Experimentally, LaB3O6 (C2/c) has a density of 4.2 g/cm³ (single crystal, X-ray density, X-ray diffraction). According to HSE06 hybrid DFT, α-LaB3O6 has a computed least direct gap of 7.34 eV and a density of 4.20 g/cm³.

According to rev-vdW-DF2, eitelite Na2Mg(CO3)2 has a formation energy of -2.00 eV per atom.

According to vdW-DF-cx, Th2C [R-3m] has a volume of 23.7 Å³ per atom.

At the r2SCAN meta-GGA level, Tl2Ru2O7 [Fd-3m] (remark: the magnetic order is undecided) shows a magnetic moment of 0.00 μB per atom.